{"compound": "tetragonal InLuY2O", "space_group": "No. 123", "method": "DFT-HSE06", "remark": "doubtful: it includes the strain energy of another functional's geometry", "formation energy [eV per atom]": -1.46}
{"compound": "D022 Pt3Ta", "space_group": "No. 139", "method": "AM05", "formation energy [eV per atom]": -0.72}
{"compound": "Ca2CN2I2", "space_group": "C2/m", "method": "DFT-r2SCAN", "formation energy [eV per atom]": -1.47}
{"compound": "monoclinic NaAsS2", "space_group": "No. 15", "method": "DFT-PBEsol", "formation energy [eV per atom]": -0.62}
{"compound": "AuRhIn2", "space_group": "P4/mmm", "method": "DFT (LDA)", "formation energy [eV per atom]": -0.23}
{"compound": "orthorhombic ZnBa2O3", "space_group": "No. 71", "method": "DFT-PBEsol", "formation energy [eV per atom]": -1.98}
{"compound": "MgCdMn4Te6", "space_group": "P3m1", "method": "SevenNet-0 (machine-learned potential)", "remark": "not the ground state", "formation energy [eV per atom]": -0.30}
{"compound": "triclinic Sc3In3Sn2GeAl3", "space_group": "No. 2", "method": "r2SCAN+SOC", "remark": "doubtful: it includes the strain energy of another functional's geometry", "formation energy [eV per atom]": -0.33}
{"compound": "tetragonal CdSr2O3", "space_group": "No. 139", "method": "AM05", "formation energy [eV per atom]": -2.11}
{"compound": "rhombohedral Ba2OS", "space_group": "No. 166", "method": "MS1", "formation energy [eV per atom]": -2.40}
{"compound": "Rb2LiRhBr6", "space_group": "P-3m1", "method": "DFT-HSE06", "formation energy [eV per atom]": -1.44}
{"compound": "monoclinic TiBaAs2O8", "space_group": "No. 12", "method": "SevenNet-0 (machine-learned potential)", "formation energy [eV per atom]": -2.12}
{"compound": "tetragonal AlZn3Rh4", "space_group": "No. 139", "method": "optPBE-vdW", "formation energy [eV per atom]": -0.57}
{"compound": "orthorhombic MgGeAs2", "space_group": "No. 33", "method": "DFT (LDA)", "formation energy [eV per atom]": -0.24}
{"compound": "orthorhombic Zr2CSi", "space_group": "No. 26", "method": "PET-MAD-S 1.6 (machine-learned potential)", "formation energy [eV per atom]": -0.53}
{"compound": "rhombohedral Hg4PbSeTe4", "space_group": "No. 160", "method": "rSCAN", "remark": "doubtful: it includes the strain energy of another functional's geometry", "formation energy [eV per atom]": -0.20}